{"formula": "orthorhombic AlSbO2Se2", "sg": "Cmmm, #65", "xc": "PBEsol", "density [g/cc]": 5.545, "nearest-neighbor distance averaged over all atoms [Å]": 2.127, "lattice parameter along the a axis [Å]": 6.072, "cell parameter along the b axis [Å]": 9.181, "unit-cell edge length c [Å]": 3.639, "Sb-site bond length averaged over the 4 nearest neighbours [Å]": 2.212}
{"formula": "Ru5CuAl6", "sg": "Cmmm", "case": "-1.2% uniaxial strain along [001]", "xc": "PBEsol", "lattice parameter along the a axis [Å]": 5.977, "cell parameter along the b axis [Å]": 17.75, "unit-cell edge length c [Å]": 2.966, "density [g/cc]": 7.711, "nearest-neighbor distance averaged over all atoms [Å]": 2.548, "shortest center-to-vertex distance in the Al coordination polyhedron [Å]": 2.534}
{"formula": "Ga4TeSe3", "sg": "P3m1", "xc": "SevenNet-l3i5+D3(BJ) (machine-learned potential)", "Voigt–Reuss–Hill shear modulus [GPa]": 11.49, "Hill-averaged Young's modulus [GPa]": 30.41, "C11 [GPa]": 63.22, "C12 [GPa]": 28.03, "C13 [GPa]": 13.75, "C33 [GPa]": 36.73}
{"formula": "tetragonal LuBa2Cu3O6", "sg": "P4/mmm, #123", "case": "+1.6% [001] uniaxial strain", "xc": "PBE", "theoretical bandgap energy [eV]": 0.00}
{"formula": "Li2SrTa2O7", "sg": "I4/mmm", "xc": "MACE-MPA-0+D3(BJ) (machine-learned potential)", "E_f [eV atom⁻¹]": -3.01}
{"formula": "tetragonal PbAl2TiO6", "sg": "I-42m, #121", "xc": "LAK", "remark": "doubtful", "directional harmonic mean hole mass ⟨1/mh*⟩⁻¹ [m₀]": 0.854}
{"formula": "orthorhombic CoVSi2", "sg": "Pmmm, #47", "xc": "optB88-vdW", "E_f [eV atom⁻¹]": -0.22}
{"formula": "zinc-blende AlAs", "case": "[111] axis strained by +1.5%, remaining dimensions unchanged", "experiment": "unstrained AlAs (F-43m): electron mass = 0.71 m_e (low temperature)", "xc": "PBE", "conduction-band effective mass [m₀]": 0.33}
{"formula": "hexagonal ordered WS1.5Te0.5", "sg": "P-6m2, #187", "case": "P3m1-ordered, unlike-pair fraction 15%", "xc": "r2SCAN", "remark": "doubtful: it includes the strain energy of another functional's geometry", "energy relative to the P3m1 ordering with 20% unlike pairs [meV per atom]": 5.351}
{"formula": "tetragonal EuPd4B4", "sg": "P4_2/n, #86", "xc": "PBE+U", "largest single-site spin moment (m_max) [Bohr magnetons]": 6.690}
{"formula": "orthorhombic BaCaZr2O6", "sg": "Cmmm, #65", "xc": "SevenNet-0 (machine-learned potential)", "E_f [eV atom⁻¹]": -3.20}
{"formula": "hcp Pt", "sg": "P63/mmc", "case": "+1.5% biaxial strain in the (0001) plane", "xc": "PBEsol", "frequency of the lowest Γ-point optical mode (negative values denote imaginary frequencies) [1/cm]": 23.36}
{"formula": "tetragonal K3TaO8", "sg": "I-42m, #121", "xc": "r2SCAN", "conduction-band effective mass [m₀]": 1.48}
{"formula": "cubic TiS2", "sg": "Fd-3m", "case": "at 2 GPa", "xc": "PBE", "frequency of the lowest Γ-point optical mode (negative values denote imaginary frequencies) [1/cm]": 39.23}
{"formula": "hexagonal SnSTe", "sg": "P-6m2, #187", "xc": "PET-OMat-S (machine-learned potential)", "remark": "doubtful: it includes the strain energy of another functional's geometry", "E_f [eV atom⁻¹]": 0.03}
{"formula": "EuAu3", "sg": "Fm-3m", "xc": "PET-OMat-S (machine-learned potential)", "E_f [eV atom⁻¹]": -0.56}
{"formula": "tetragonal Ba2InNbO6", "sg": "P4/mmm, #123", "xc": "revPBE", "V/N [Å³ per atom]": 15.4}
{"formula": "tetragonal Na2MnCoAs2", "sg": "P-4m2, #115", "case": "(110) in-plane biaxial strain of -1.6%", "xc": "PBEsol", "remark": "doubtful", "relative change in the (110) interplanar spacing [%]": 0.638}
{"formula": "HfTa2C3", "sg": "Immm", "xc": "LDA", "frequency of the lowest Γ-point optical mode (negative values denote imaginary frequencies) [1/cm]": 133.7}
{"formula": "hexagonal TaNb5C6", "sg": "P-6, #174", "xc": "RPBE", "DOS within ~0.4 eV of EF [states/eV per atom]": 0.541}
{"formula": "tetragonal KFeZr2O6", "sg": "P4/mmm, #123", "xc": "PBEsol", "density [g/cc]": 4.612, "nearest-neighbor distance averaged over all atoms [Å]": 2.186, "lattice parameter along the a axis [Å]": 4.047, "unit-cell edge length c [Å]": 8.209, "Fe-site bond length averaged over the 12 nearest neighbours [Å]": 2.701}
{"formula": "rhombohedral InGa2AlSe6", "sg": "R3, #146", "xc": "revPBE+D3(BJ)", "E_f [eV atom⁻¹]": -0.53}
{"formula": "cubic Ag", "sg": "Fm-3m, #225", "case": "+3.6% [110] uniaxial strain", "xc": "SCAN", "remark": "doubtful: the differences between the cells may be largely numerical noise or rounding", "DOS within ~0.2 eV of EF [states/eV per atom]": 0.269, "average Fermi velocity [10⁵ m/s]": 14.45}
{"formula": "rhombohedral Bi", "sg": "R-3m, #166", "experiment": "bulk modulus = 31.5 GPa (300 K)", "xc": "PET-OMAD-S (machine-learned potential)", "bulk modulus K [GPa]": 34}
{"formula": "hexagonal TaW2B6", "sg": "P6/mmm, #191", "xc": "revTPSS", "DOS within ~0.2 eV of EF [states/eV per atom]": 0.438}
{"formula": "monoclinic ordered NiSi0.25Ge0.75", "sg": "Pm, #6", "xc": "r2SCAN", "DOS within ~0.2 eV of EF [states/eV per atom]": 0.275}
{"formula": "WAsBr", "case": "two-dimensional crystal", "xc": "r2SCAN", "remark": "doubtful", "IP [eV]": 6.08}
{"formula": "rock-salt LuS", "sg": "Fm-3m", "xc": "PBEsol", "DOS within ~0.2 eV of EF [states/eV per atom]": 0.407, "average Fermi velocity [10⁵ m/s]": 9.478}
{"formula": "ordered GaSe0.5S0.5", "case": "two-dimensional crystal, under an in-plane biaxial strain of +3%", "xc": "PBEsol", "E_strain [meV per atom]": 14.52, "avg. in-plane σ2D (tension > 0) [N/m]": 2.636}
{"formula": "Na6SbAsO8", "sg": "P23", "xc": "MACE-MPA-0 (machine-learned potential)", "remark": "without LO-TO splitting", "highest optical phonon frequency at Γ [1/cm]": 748}
{"formula": "InGaSe2Te", "sg": "R3m", "case": "at 1 GPa", "xc": "PBE+D3(BJ)", "lattice parameter along the a axis [Å]": 3.949, "unit-cell edge length c [Å]": 26.61, "density [g/cc]": 6.519, "nearest-neighbor distance averaged over all atoms [Å]": 2.712, "shortest center-to-vertex distance in the In coordination polyhedron [Å]": 2.678, "maximum first-shell In–neighbour separation r_max [Å]": 2.890}
{"formula": "trigonal ordered NiS0.5Se0.5", "sg": "P3m1, #156", "xc": "PBEsol", "DOS within ~0.2 eV of EF [states/eV per atom]": 0.835, "average Fermi velocity [10⁵ m/s]": 4.044, "C11 [GPa]": 141.4, "C12 [GPa]": 119.9, "C13 [GPa]": 80.02, "C33 [GPa]": 151.7}